## LaScPd2 [P4/mmm]
PBEsol results
remark: without LO-TO splitting
highest-frequency Γ mode without LO–TO splitting: 218 cm⁻¹

## HBiSe₂O₆ [Cmc2₁]
SevenNet-l3i5+D3(BJ) (machine-learned potential) results
remark: without LO-TO splitting
highest-frequency Γ mode without LO–TO splitting: 3630 cm⁻¹

## ordered ZnSn₀.₅Si₀.₅N₂ [Pmn2₁]
PBEsol results
remark: without LO-TO splitting
highest-frequency Γ mode without LO–TO splitting: 819 cm⁻¹

## ordered Rb₂Se₀.₅Te₀.₅ [R3̄m]
PET-MAD-S 1.6 (machine-learned potential) results
remark: without LO-TO splitting
highest-frequency Γ mode without LO–TO splitting: 102 cm⁻¹